[DFT-LDA] TaS2, sheet, two layers, turned 180°, S over Ta: density of states within about 0.2 eV of the Fermi level = 0.756 states/eV per atom